First-principles data

At the G0W0@ωB97X-D3(BJ)//ωB97X-D3(BJ) level, gaseous PdI2 (name: palladium diiodide) (remark: not checked against measurements) shows a binding energy of occupied level 7 (counted from the highest, with levels of like energy grouped) of 11.8 eV, a binding energy of occupied level 8 (counted from the highest, with levels of like energy grouped) of 12.0 eV, a binding energy of occupied level 9 (counted from the highest, with levels of like energy grouped) of 12.3 eV, a binding energy of occupied level 10 (counted from the highest, with levels of like energy grouped) of 20.6 eV and a binding energy of occupied level 11 (counted from the highest, with levels of like energy grouped) of 21.4 eV.